- LaNi2SiSn (I4mm), (100) face, 8.5 Å film: DFT-PBEsol work function 3.66 eV